Computed values

HISS run on monoclinic HfO2, fluorine in an interstitial position, total magnetization (μB): 1 for q = 0, 0 for q = -1, metastable minimum for q = -1 (remark: such barriers missed their lab check, and real ones can be far lower) finished: classical capture barrier from the configuration-coordinate curves (electron capture at charge 0) = 0.63 eV, Marcus capture barrier (electron capture at charge 0) = 0.84 eV
HSE06 run on beta-Si3N4, carbon dopant on a silicon site adjacent to hydrogen in an interstitial position, total magnetization (μB): 1 for q = -2, 0 for q = -3, metastable minimum for q = -2 (remark: one charge is never the lowest (negative U); the carrier changes its orbital on the way; such barriers missed their lab check, and real ones can be far lower) finished: classical capture barrier from the configuration-coordinate curves (electron capture at charge -2) = 0.06 eV, Marcus capture barrier (electron capture at charge -2) = 0.01 eV, Marcus capture barrier (hole capture at charge -3) = 0.26 eV
HSE06 run on 4H-SiC [P63mc], Co on Si's site, on the hexagonal site of Si, net spin 4 μB at charge -1 and 3 μB at charge -2 (remark: the spin is unsure; from an extrapolated curve; such barriers missed their lab check, and real ones can be far lower) finished: classical capture barrier from the configuration-coordinate curves (hole capture at charge -2) = 2.47 eV